Calculated properties

Q: What does BLYP give for WRh7 (space group Fm-3m)?
A: The density of states within about 0.2 eV of the Fermi level is 1.127 states/eV per atom.